Simulation summary

compound, system, method, remark, ⁷⁵As isotropic hfcc [MHz], "b(⁷⁵As) (anisotropic hf term, A∥ = a + 2b) [MHz]"
GaAs (gallium arsenide), "V_Ga–B_Ga pair, charge -1, spin 1, about Cs symmetry, nucleus: As with 4 Ga at 2.45 to 2.48 Å, 4.07 Å from the atom with the most spin, mean of 2 alike", DD-PBE0 on HSE06 geometries, the isotropic part lacks core polarization, 5.58, 8.14